With optB86b-vdW+U, we obtain for Nb2TiVS5O3 (space group Cm) (remark: doubtful: it includes the strain energy of another functional's geometry) an energy of mixing ΔE_mix (reference states: Nb2TiVO8 and Nb2TiVS8, both in space group Cmmm) of 31.04 meV/atom.